Computed values

Calculations on Cs4AcU3Se8 (R-3m) with r²SCAN+rVV10 yield a field gradient Vzz (Ac) of 12.8 ×10²¹ V/m² and a field gradient's asymmetry (Ac) of 0.00. Calculations on Ba$_8$PtAgAu$_2$ (P2/m) with r2SCAN yield a field gradient Vzz (Ag) of 2.08 ×10²¹ V/m² and a field gradient's asymmetry (Ag) of 0.34. Calculations on YCoRhSi$_2$ (I-4m2) with r2SCAN yield a field gradient Vzz (Rh) of -2.24 ×10²¹ V/m², a field gradient's asymmetry (Rh) of 0.00, a field gradient Vzz (Si) of 1.42 ×10²¹ V/m² and a field gradient's asymmetry (Si) of 0.40. Calculations on ordered Ba$_{0.5}$Ca$_{0.5}$GaSi (P6$_3$/mmc) with r2SCAN yield a field gradient Vzz (Si) of -1.52 ×10²¹ V/m² and a field gradient's asymmetry (Si) of 0.00. Calculations on Ni2Cu2Ga (C2/m) with r2SCAN yield a field gradient Vzz (Ni) of -2.35 ×10²¹ V/m², a field gradient's asymmetry (Ni) of 0.72, a quadrupole coupling size (Ni) of 9.22 MHz, a highest NQR line (Ni) of 4.99 MHz, a field gradient Vzz (Cu) of 1.19 ×10²¹ V/m² and a field gradient's asymmetry (Cu) of 0.89. With r2SCAN, we obtain for LaYIn2 (Pmmm) a field gradient Vzz (In) of -11.0 ×10²¹ V/m², a field gradient's asymmetry (In) of 0.19, a quadrupole coupling size (In) of 206 MHz and a highest NQR line (In) of 34.2 MHz. Calculations on C14H12F2MnO6 (P21/c) with r²SCAN+rVV10 yield a field gradient Vzz (Mn) of -1.55 ×10²¹ V/m², a field gradient's asymmetry (Mn) of 0.63, a quadrupole coupling size (Mn) of 12.4 MHz, a highest NQR line (Mn) of 3.48 MHz, a field gradient Vzz (F) of 27.0 ×10²¹ V/m² and a field gradient's asymmetry (F) of 0.20. With r2SCAN, we obtain for Zr$_3$NbC$_2$N$_2$ (R-3m) a field gradient Vzz (Nb) of -1.98 ×10²¹ V/m², a field gradient's asymmetry (Nb) of 0.00, a quadrupole coupling size (Nb) of 15.3 MHz, a highest NQR line (Nb) of 2.55 MHz, a field gradient Vzz (C) of 0.12 ×10²¹ V/m² and a field gradient's asymmetry (C) of 0.00.